HSE06+BSE gives h-BN-type MgO (under 8 GPa) a refractive index at 589 nm with excitons of 1.776. Measurements on MgO (Fm-3m) at ambient pressure find a refractive index of 1.7 (approximate).
MACE-MPA-0+D3(BJ) (machine-learned potential) gives BaSr2Zr3O9 (P4/mmm) a lowest optical phonon at the zone centre (negative if imaginary) of -66.39 cm⁻¹.
PET-OMat-S (machine-learned potential) gives 2H delafossite CuAlO₂ (biaxial ε∥ = +2%, (112̄0) plane) a mean lattice thermal conductivity at 300 K of 33.86 W/(m K), a lattice thermal conductivity across the c axis at 300 K of 32.08 W/(m K), a lattice thermal conductivity along the c axis at 300 K of 37.43 W/(m K) and a mean lattice thermal conductivity at 300 K with a single isotope of each element of 34.27 W/(m K). Measurements on unstrained CuAlO2 (delafossite, R-3m) find a thermal conductivity of 3.5 W/(m K) (298 K) and a thermal conductivity of 3.5 W/(m K) (298 K, bulk material).
PET-OMAD-S (machine-learned potential) predicts that ScHfCuZn (P4mm) has a bulk modulus of 99 GPa.
HSE12 gives Sc₃GeSe₂ (Immm, No. 71) (uniaxial strain ∥ [100]: +3%) a density of states within about 0.2 eV of the Fermi level of 0.239 states/eV per atom, an energy relative to the unstrained cell of 7.214 meV/atom and a uniaxial stress, positive in tension of 3.763 GPa.
r²SCAN predicts that Nb₄TaCN₄ (P6̄m2, No. 187) has a volume of 11.0 Å³/atom.
GGA-PBEsol predicts that AlVO₄ (C2/m, No. 12) (remark: without LO-TO splitting) has a top optical phonon of 963 cm-1.
WC gives PtPd₃ (Cmmm, No. 65) a computed band gap of 0.00 eV.